First-principles data

r2SCAN gives Ca2Si3GeO10 (space group P-1) an average volume per atom of 10.4 A^3/atom.